CsYZnSe3 in Cmcm
functional: r2SCAN and r2SCAN+rVV10
high-frequency dielectric constant: 5.04
lattice contribution to the static dielectric constant: 5.19
optical refractive index: 2.24
birefringence δ: 0.304
sub-bandgap reflectance: 0.147
optical polarizability: 24.3 Å³ per formula unit

hexagonal BaBF10P in No. 189
functional: r²SCAN
remark: has imaginary modes
high-frequency dielectric constant: 1.85
optical refractive index: 1.36
birefringence δ: 0.003
sub-bandgap reflectance: 0.023
optical polarizability: 10.2 Å³ per formula unit
highest polar LO phonon frequency: 1133 cm-1

Ag(BF4)3 in R3c
functional: r2SCAN and HSE06
remark: has imaginary modes
high-frequency dielectric constant: 2.89
optical refractive index: 1.70
birefringence δ: 0.028
sub-bandgap reflectance: 0.067
optical polarizability: 19.6 Å³ per formula unit
highest polar LO phonon frequency: 1303 cm-1

monoclinic sodium hexafluoroferrate
functional: HSE06
high-frequency dielectric constant: 2.01
optical refractive index: 1.42
birefringence δ: 0.006
sub-bandgap reflectance: 0.030
optical polarizability: 7.41 Å³ per formula unit

orthorhombic yttrium ruthenium oxide Y3RuO7 in No. 20
functional: HSE06
high-frequency dielectric constant: 4.98
optical refractive index: 2.23
birefringence δ: 0.026
sub-bandgap reflectance: 0.145
optical polarizability: 19.3 Å³ per formula unit

monoclinic barium indium tantalum oxide BaInTaO5 in No. 15
functional: r²SCAN
high-frequency dielectric constant: 4.10
lattice contribution to the static dielectric constant: 35.7
optical refractive index: 2.02
birefringence δ: 0.063
sub-bandgap reflectance: 0.115
optical polarizability: 15.2 Å³ per formula unit

monoclinic lanthanum yttrium scandium oxide La3YSc4O12 in No. 6
functional: r²SCAN
high-frequency dielectric constant: 4.56
lattice contribution to the static dielectric constant: 24.1
optical refractive index: 2.14
birefringence δ: 0.046
sub-bandgap reflectance: 0.131
optical polarizability: 33.9 Å³ per formula unit

NbSbO5 in C2/c
functional: HSE06
high-frequency dielectric constant: 4.54
optical refractive index: 2.13
birefringence δ: 0.198
sub-bandgap reflectance: 0.130
optical polarizability: 11.1 Å³ per formula unit

monoclinic lanthanum aluminum chromium sulfide La3AlCrS7 in No. 4
functional: r2SCAN and PBEsol+U
high-frequency dielectric constant: 7.43
lattice contribution to the static dielectric constant: 12.1
optical refractive index: 2.73
birefringence δ: 0.022
sub-bandgap reflectance: 0.214
optical polarizability: 44.9 Å³ per formula unit

orthorhombic BiSeBr (bismuth selenobromide) in No. 62
functional: r2SCAN and r2SCAN+rVV10
high-frequency dielectric constant: 7.97
lattice contribution to the static dielectric constant: 25.4
optical refractive index: 2.82
birefringence δ: 0.524
sub-bandgap reflectance: 0.227
optical polarizability: 14.9 Å³ per formula unit

Ca5VO6 in C2/m
functional: HSE06
high-frequency dielectric constant: 3.65
optical refractive index: 1.91
birefringence δ: 0.005
sub-bandgap reflectance: 0.098
optical polarizability: 17.5 Å³ per formula unit

tetragonal BaBi2Nb2O9 (barium bismuth niobate) in No. 139
functional: r²SCAN
remark: has imaginary modes
high-frequency dielectric constant: 5.98
optical refractive index: 2.45
birefringence δ: 0.109
sub-bandgap reflectance: 0.176
optical polarizability: 28.6 Å³ per formula unit
highest polar LO phonon frequency: 794 cm-1

hexagonal tungsten molybdenum selenide W7MoSe16 in No. 187
functional: HSE06
high-frequency dielectric constant: 11.5
optical refractive index: 3.39
birefringence δ: 1.290
sub-bandgap reflectance: 0.296
optical polarizability: 92.1 Å³ per formula unit

orthorhombic AgC2N3 (silver dicyanamide) in No. 62
functional: HSE06
high-frequency dielectric constant: 3.43
optical refractive index: 1.85
birefringence δ: 0.559
sub-bandgap reflectance: 0.089
optical polarizability: 8.79 Å³ per formula unit

SrHfSiO5 in C2/c
functional: r²SCAN
high-frequency dielectric constant: 3.33
lattice contribution to the static dielectric constant: 19.3
optical refractive index: 1.83
birefringence δ: 0.074
sub-bandgap reflectance: 0.085
optical polarizability: 11.2 Å³ per formula unit

tetragonal magnesium cadmium zinc telluride MgCd2ZnTe4 in No. 82
functional: r2SCAN and r2SCAN+rVV10
high-frequency dielectric constant: 6.81
lattice contribution to the static dielectric constant: 2.74
optical refractive index: 2.61
birefringence δ: 0.016
sub-bandgap reflectance: 0.199
optical polarizability: 41.0 Å³ per formula unit